First-principles data

CoCN2 [No. 194] | WC (remark: without LO-TO splitting) | highest phonon wavenumber at q = 0 (without LO–TO splitting): 1926 cm⁻¹
CoGe2 [No. 64], +1.8% [001]/[100] shear strain | CHGNet 0.3.0 (machine-learned potential) (remark: without LO-TO splitting) | highest phonon wavenumber at q = 0 (without LO–TO splitting): 170 cm⁻¹
CuPN2 [No. 122] | LDA+U | direction-averaged optical dielectric constant: 6.017 | orientationally averaged refractive index in the long-wavelength limit: 2.453 | double refraction (ne − no): -0.025
ZrCaGe2O7 [No. 5] | DFT (r2SCAN) | static dielectric constant κ: 15.1
Cs2LiAlF6 [P-3m1], on the lattice of Cs2LiRhF6 | DSH | calculated band gap: 13.16 eV
WVSiGe [Pmm2] | DFT-PBEsol | density of states N(E) averaged over approximately EF ± 0.2 eV: 0.672 states/eV per atom | shear modulus (VRH average): 60.09 GPa | E_VRH: 163.5 GPa | Poisson's ratio (Voigt–Reuss–Hill average): 0.360 | aggregate compressional wave velocity VP: 5.314 km s⁻¹ | S-wave velocity of the polycrystalline material: 2.484 km s⁻¹
AlB2-type NbB2 [P6/mmm], +0.8% biaxial strain in the (10-10) plane | DFT (r2SCAN) | mean atomic volume: 9.3 Å3/atom
VInO4-III | evGW0@r2SCAN | calculated direct gap Eg,dir: 5.970 eV